First-principles data

| Compound | Case | Functional | Remark | Result |
|---|---|---|---|---|
| a-InGaZnO4 obtained at a quenching rate of 3 K ps⁻¹ | In atom (bonded to 6 O at 2.09 to 2.22 Å), defect-free, melt-quenched sample 8 | LAK on r2SCAN geometries | such values missed their lab check, which had only other elements; a learned potential made the glass | quadrupole coupling C_Q of ¹¹⁵In -155 MHz |
| GaMe3 adsorbed on Ru(0001), with a full layer of H in fcc hollows | coverage 0.99 × 10¹⁴ cm⁻², molecular state | r2SCAN+rVV10 | - | shortest nonbonded distance from adsorbate Ga to surface Ru 3.88 Å |